| formula | system | method | remark | lowest-formation-energy charge state across the whole amorphous InGaZnO4 band gap [e] |
|---|---|---|---|---|
| Si replacing Ga near the interface of an amorphous SiO2 layer on amorphous InGaZnO4 | 6.2 Å into the amorphous InGaZnO4 from interface 2, at a site bonded to 5 O | r2SCAN | one site in one model; shallow levels aren't counted | 1 |